DFT results

At the rev-vdW-DF2 level, F absorbed interstitially just under the Al-terminated NiAl(100) surface (1.5 F atoms/nm², most stable site 2.15 to 4.3 Å deep) shows a maximum atomic displacement d_max in the host of 0.43 Å and an elastic strain energy stored in the host lattice of 1.78 eV.